DFT results

formula  space group  system  functional  remark  result
fcc Cu(001) / fcc Ir(001) interface  -  listed from the bottom up, coherent, strained by up to 3.8%, close-packed rows parallel  r2SCAN  an idealized interface  interlayer spacing (between the lower Cu and the upper Ir) 1.89 Å; shortest Cu-Ir distance (between the lower Cu and the upper Ir) 2.65 Å
shorted thin-film capacitor of wurtzite-structured GaN(0001) with N-terminated ZrN(111) as top and bottom electrodes  -  thickness 8 cation planes, B1-ZrN strained in plane to the ferroelectric, atomically sharp interfaces, monodomain  LDA on r²SCAN+rVV10 geometries  not checked against measurements; carriers spilled into the film in r2SCAN+rVV10, so barriers and fields reflect a pinned band edge, not the interface  out-of-plane electric field in the film (negative if it opposes the polarization) 6.1 MV/cm
clean Ru(0001)  -  ordered monolayer of the thiol C12H23F3S (R-SH → RS* + ½ H2, R = 12,12,12-trifluorododecyl), 3.17 × 10¹⁴ molecules/cm², 1 per cell  BEEF-vdW on rev-vdW-DF2 geometries  not checked against measurements  reaction energy per molecule (from the uncoated surface and the gas, negative if favourable) -2.49 eV; work function of the uncoated surface 5.23 eV
methyl-functionalized amorphous SiO2 (model of SiOCH) with 2.8 Si-CH3/nm² and 1.4 OH/nm²  -  reaction aniline → NHPh* + H* (by N-H scission, opening one of the surface's Si-O bonds), 1.45 nm² supercell  ωB97M-V//r²SCAN+rVV10  r2SCAN+rVV10 missed its lab check on barriers; one patch of a glass that a learned potential made; the slab may have a lower form  activation barrier (from the adsorbed state) 1.52 eV; transition-state energy (relative to the separated reactants) 0.53 eV
a-InGaZnO (In:Ga:Zn = 3:1:1)  -  In atom (bonded to 5 O; to 6 O without the defect; 2.19 Å from the defect) at an O vacancy (charge +2; the missing O was bonded to 3 In; nearest metals In at 2.1 Å, In at 2.2 Å, In at 2.3 Å, In at 3.2 Å and In at 3.3 Å)  HSE06 on r²SCAN geometries  such values missed their lab check, which had only other elements; a learned potential made the glass  quadrupole coupling C_Q of ¹¹⁵In -268 MHz
reaction ZrF2(NH2)⁺(g) → ZrF(NH2)(g) + F⁺(g)  -  -  ωB97M-V//ωB97X-D3(BJ)  not checked against measurements; a ground state's spin is unsure  dissociation energy at 0 K 17.43 eV
polar Pca2₁ phase of Hf0.5Zr0.5O2 with 12.5 cat.% Sc and compensating vacancies on 3.12% of O sites  -  σ = 0, Hf14Zr14Sc4O62 SQS (one configuration), lowest path found for P reversal of 32 f.u., no constraint on the path  LDA  not checked against measurements  switching barrier 16.4 meV per formula unit
gaseous Mo(NtBu)Me⁺  -  triplet, cation of: (tert-butylimido)(methyl)molybdenum  ωB97X-D3(BJ)  -  Mo-N distance 1.657 Å; Mo-C distance (center to ligand) 2.069 Å; C-Mo-N angle 100 degrees
In,Nb co-doped antipolar orthorhombic Pbca Hf0.5Zr0.5O2 with 12.5% In and 12.5% Nb on the cation sites  -  no applied stress, one SQS realization with cell contents Hf12Zr12In4Nb4O64  r²SCAN+rVV10  -  mean Bader charge of In 2.04 e; mean Bader charge of Hf 2.73 e; mean Bader charge of Zr 2.69 e; mean Bader charge of Nb 2.88 e; mean Bader charge of O -1.32 e
SiI4 adsorbed on hydroxylated anatase TiO2(001), with 4.7 terminal OH per nm²  -  coverage 0.78 per nm², intact  HSE06-D3//r²SCAN+rVV10  not checked against measurements; the real surface's reconstruction is left out  adsorption energy (negative if bound) -1.05 eV
rutile O2Sn  -  Si_Sn defect  HSE06  -  emission width at 300 K (electron capture at charge +1) 0.71 eV
amorphous In-Ga-Zn oxide (In:Ga:Zn = 2:2:1)  -  O atom (neighbours Zn at 1.91 Å (which has 4 O), In at 2.14 Å (6 O), In at 2.18 Å (5 O), In at 2.25 Å (6 O)), defect-free, quenched sample 1, 1 eV broadening, energy scale calibrated to ZnO's measured peak  r²SCAN with half a core hole  such values missed their lab check; a learned potential made the glass  onset of the O K-edge absorption (where the cross-section reaches 0.25 Mb) 531.54 eV; centroid of the O K-edge absorption (over 528 to 548 eV) 538.89 eV; peak energy of the O K-edge absorption (1st of 3 peaks) 533.6 eV; peak energy of the O K-edge absorption (2nd of 3 peaks) 538.5 eV; peak energy of the O K-edge absorption (3rd of 3 peaks) 546.5 eV
(111) surface of iridium with 25% of its fcc hollows occupied by oxygen in a 2×2 superstructure  -  O atom (bonded to O, and to Ir of the surface) of intact adsorbed O3, coverage 0.98 × 10¹⁴ cm⁻²  PBEsol ΔSCF on r²SCAN+rVV10 geometries  not checked against measurements; at best metastable, as a reacted form is lower  core-level O 1s binding-energy shift (relative to O bonded to O in gaseous O3, after adding the adsorbate-free surface's work function) -5.09 eV
Mo(N(CH3)2)4 adsorbed on Mo(110) precovered with 24.0 B per nm²  -  surface cell area 1.75 nm²  r²SCAN+rVV10//rev-vdW-DF2  the same calculation in rev-vdW-DF2 missed its lab check on clean surfaces; the search may have missed a lower arrangement of the layer  adsorption energy (negative if bound) -4.43 eV
gaseous InH⁺  -  doublet, cation of: indium monohydride  ωB97X-D3(BJ)  -  Hirshfeld charge on the In atom 0.96 e; Hirshfeld charge on the H atom 0.04 e; Hirshfeld spin population on the In atom 0.61; Hirshfeld spin population on the H atom 0.39
hexagonal CSi  P63mc  interstitial Li at the stacking fault (4,1) on (0001), 4H structure, stacking in Zhdanov notation toward the Si-polar face, net charge +1, ΔE = E(site) − E(most stable bulk site on the polar fault's lower-energy side)  HSE06 on r²SCAN geometries (VASP)  not checked against measurements; uncertain by about 0.005 eV from the potential step across the fault  site energy (0.9 Å from the fault's middle towards the anion face, beside 4 C) 0.069 eV; site energy (3.5 Å from the fault's middle towards the anion face, beside 4 C) 0.009 eV